Computed values

- D022 Al3Hf(112) with one adsorbed F atom per cell, 116 Å² surface cell: r²SCAN avg. Hf-F bond length, deposit–substrate 1.91 Å